## C$_{18}$H$_{17}$ClN$_{2}$O$_{2}$ (P$\bar{1}$, No. 2)
r2SCAN+rVV10 shifted to the HSE06 gap results
refractive index at 589 nm in a direction 25° from the a axis: 1.58
index of refraction at 589 nm for light polarized 18° from the c-axis: 1.91
n(589 nm) at 37° from the b axis: 2.82